DFT results

compound	symmetry	functional	states at the Fermi level per eV per atom of its element (In 5s)	states at the Fermi level per eV per atom of its element (In 5p)	states at the Fermi level per eV per atom of its element (Ga 4s)	states at the Fermi level per eV per atom of its element (Ga 4p)
In5Ga	#65	r2SCAN	0.13	0.28	0.098	0.32